RbAsH2 in #44 by PBEsol → static ε_r 6